r2SCAN+rVV10 predicts that centrosymmetric orthorhombic (Pbcn) Hf$_{0.5}$Zr$_{0.5}$O$_{2}$ with Cd dopants on 3.12% of the metal sites and dopant-compensating vacancies on 1.56% of the O sites (fully relaxed, single Zr$_{16}$Hf$_{15}$CdO$_{63}$ SQS) has an effective coordination number of Cd of 4.8, a mean bond length of Cd of 2.205 Å, an effective coordination number of Hf of 5.7, a mean bond length of Hf of 2.077 Å, an effective coordination number of Zr of 5.7 and a mean bond length of Zr of 2.094 Å.
r2SCAN+rVV10 gives antipolar o-ZrO$_{2}$ (Pbca) with 9.38% Cd cation substitution compensated by 4.69% vacancies on the O sublattice (fully relaxed, single Zr$_{29}$Cd$_{3}$O$_{61}$ SQS) an effective coordination number of Cd of 5.8, a mean bond length of Cd of 2.296 Å, an effective coordination number of Zr of 6.6, a mean bond length of Zr of 2.142 Å, an effective coordination number of O of 3.4 and a mean bond length of O of 2.150 Å.